At the r2SCAN+rVV10 level, Cl$_{7}$FrHg$_{3}$ in C2/m shows a m$_{e}$* at 13° from [10$\bar{1}$] of 0.32 m_e, an electron m* (∥ b) of 0.61 m_e and a m$_{e}$* at 2° from [101] of 0.84 m_e.
According to r2SCAN+rVV10, Br$_{9}$Cs$_{3}$Ho$_{2}$ in R$\bar{3}$c has an electron effective mass in the ab plane of 9.9 m_e and a c-axis electron effective mass of 1.6 m_e.